CsCoO2 (space group Pnma) by r2SCAN+U → volume per atom 18.3 Å^3/atom
BaReO3Cl3 (space group Cc) by r2SCAN+rVV10 → formation energy per atom -2.03 eV atom⁻¹
Cs3SrBr5 (space group C2/c), temperature: 300 by Boltzmann equation in r2SCAN+rVV10 → average phonon linewidth-to-frequency ratio at 300 K from the Boltzmann transport equation with r2SCAN 9.0 %
HgIF (space group P4/nmm) by r2SCAN+D3 → formation energy per atom -0.90 eV atom⁻¹
Ag3Pd3O8 (space group R-3m) by r2SCAN meta-GGA → formation energy per atom -0.31 eV atom⁻¹
ZrTiN2Cl2 (space group Pmm2) by DD-r2SCANH with spin-orbit coupling → excess of the smallest direct bandgap over the fundamental bandgap at the DD-r2SCANH level 0.00 eV
NaInSnS4 (space group Pmma) by r2SCAN meta-GGA → volume per atom 24.1 Å^3/atom
Ca2AlNbO6 (space group I4/m) by r2SCANh → computed VBM–CBM gap 4.73 eV